hybrid DFT (HSE06) predicts that Ga2 In1 N4 Y1 [P3m1] has a conduction-band effective mass of 0.17 m₀.
revTPSS gives Al2 Cd1 Te4 [P-42m] a conduction-band effective mass of 0.20 m₀.
DFT (PBEsol) gives Ge1 Hf2 O8 Sn1 [Cmm2] a conduction-band effective mass of 0.41 m₀.
r2SCAN+rVV10 predicts that Br2 Se2 Ti1 [C2/m] (remark: doubtful) has a conduction-band effective mass of 1.59 m₀.
DFT (PBEsol) predicts that Al3 As7 Ga4 [R3m] has a conduction-band effective mass of 0.06 m₀.
DFT (r2SCAN) gives Nb1 O4 Rb3 [I4/mmm] (remark: doubtful) a conduction-band effective mass of 0.38 m₀.
DFT (r2SCAN) predicts that Al2 N5 Sc2 Y1 [Cm] has a conduction-band effective mass of 0.35 m₀.
r2SCAN+D3(BJ)-ATM predicts that Be1 Mg1 Se2 [I-42d] has a conduction-band effective mass of 0.38 m₀.
DFT (PBEsol) gives Ga1 Ge1 Li1 S3 Se1 [P1] a conduction-band effective mass of 0.87 m₀.
DFT (r2SCAN) gives O6 Se1 Sr2 Zn1 [Fm-3m] a conduction-band effective mass of 0.23 m₀.
hybrid DFT (HSE06) gives KNa2AuSe2 [Pnnm] a conduction-band effective mass of 0.62 m₀.
DFT (r2SCAN) predicts that Cd2 Se1 Te3 Zn2 [R3m] has a conduction-band effective mass of 0.10 m₀.